| Formula | Symmetry | System | Method | Computed smallest direct gap [eV] |
|---|---|---|---|---|
| 1T-PtSe₂ | P3̄m1 | free-standing 2D crystal, layer count 2 | DFT-PBE | 0.774 |